Computed values

When Mg<sub>6</sub>Ca<sub>12</sub>Sr in R-3 is calculated with r2SCAN, the magnitude of the Mg quadrupole coupling constant is 2.01 MHz and the highest Mg NQR frequency is 0.573 MHz.
When RuCo<sub>2</sub>La in R3m is calculated with r2SCAN, the occupation n_4d per Ru atom is 7.4 and the occupied Ru 4d band centre relative to E<sub>F</sub> is -2.52 eV.
When C12H8CdN2O4S in P-421m is calculated with r2SCAN+rVV10, the m<sub>n</sub>* parallel to the (001) plane is 23 mₑ and the effective electron mass in the c direction is 12 mₑ.
When Au<sub>2</sub>Pd in R-3m is calculated with r2SCAN, the 450 nm reflectance is 53 %, the 550 nm reflectance is 61 %, the 633 nm reflectance is 65 % and the 650 nm reflectance is 66 %.
We ran r2SCAN on K<sub>3</sub>AmP<sub>2</sub>O<sub>8</sub> in P2<sub>1</sub>/m and found that its minimum phosphorus–oxygen bond distance d<sub>min</sub> is 1.52 Å, its minimum americium–oxygen bond distance d<sub>min</sub> is 2.33 Å and its minimum potassium–oxygen bond distance d<sub>min</sub> is 2.64 Å.
We ran r2SCAN on AuNb<sub>4</sub>C<sub>2</sub>S in P-6m2 and found that its product of resistivity and electron mean free path along the least favourable axis is 30.5 ×10⁻¹⁶ Ω m².
When Pt<sub>2</sub>Ge in I4/mmm is calculated with r2SCAN, the platinum 5d density of states at the Fermi energy per eV per platinum atom is 0.19, the germanium 4s density of states at the Fermi energy per eV per germanium atom is 0.052 and the germanium 4p density of states at the Fermi energy per eV per germanium atom is 0.21.
We ran r2SCAN+U on Fr2NiF5 in P4/mmm and found that its n-type DOS effective mass is 11 mₑ, its effective density of states in the conduction band at 300 K is 9.3e+20 cm⁻³, its gap to the next-higher conduction band in the same spin channel is 1.47 eV, its valence-band hole effective mass is 1.8 mₑ, its m<sub>dh</sub>* is 5.9 mₑ and its N<sub>V</sub> (300 K) is 3.6e+20 cm⁻³.
We ran r2SCAN on the 155Gd Mössbauer spectrum of NiGdRbO<sub>3</sub> in Cmcm and found that its isomer shift δ at the Gd site referred to a source embedded in SmPd<sub>3</sub> is 0.49 mm/s, its quadrupolar coupling constant at the Gd nucleus is 9.22 mm/s, its gadolinium electric field gradient (V<sub>zz</sub>) is 20.9 ×10²¹ V/m² and its quadrupole asymmetry parameter for gadolinium is 0.53.
When RhGaSe<sub>3</sub> in P2<sub>1</sub>/m is calculated with r2SCAN+rVV10, the m<sub>dh</sub>* is 3.1 mₑ, the N<sub>V</sub> (300 K) is 1.4e+20 cm⁻³ and the energy spacing of the two uppermost valence bands is 0.03 eV.
We ran r2SCAN+U on CsNiScF6 in Imma and found that its occupation n_5p per Cs atom is 6.0, its centre of gravity of the occupied Cs 5p states with respect to the top of the valence band is -6.36 eV, its occupation n_3d per Ni atom is 8.1, its centre of gravity of the occupied Ni 3d states with respect to the top of the valence band is -1.63 eV, its occupation n_3d per Sc atom is 1.0 and its centre of gravity of the occupied Sc 3d states with respect to the top of the valence band is -4.20 eV.
When AlLi<sub>2</sub>B<sub>5</sub>O<sub>10</sub> in P2<sub>1</sub>/c is calculated with r2SCAN, the average Bader charge of Li is 0.91 e, the average Bader charge of Al is 2.59 e, the average Bader charge of B is 2.43 e and the average Bader charge of O is -1.66 e.
When CuPtLaCa in Amm2 is calculated with r2SCAN, the absorption cross section per particle volume (C<sub>abs</sub>/V) for a small sphere immersed in water, 400 to 700 nm is 22 μm²/μm³ and the absorption cross section per particle volume (C<sub>abs</sub>/V) for a small sphere immersed in water, 700 to 1350 nm is 7.5 μm²/μm³.
We ran HSE06 on Cs4SrPb3F12 in Im-3m and found that its computed band gap is 4.6 eV.
We ran r2SCAN on SnTiCuS<sub>4</sub> in Imma and found that its mean Cu Bader volume is 14.4 Å3, its mean Ti Bader volume is 9.4 Å3, its mean Sn Bader volume is 15.5 Å3 and its mean S Bader volume is 24.4 Å3.
We ran r2SCAN on VZrBa<sub>2</sub>S<sub>6</sub> in Fm-3m and found that its magnetisation μ<sub>0M</sub> is 0.052 T and its spin polarization of the density of states at the Fermi level is 63 %.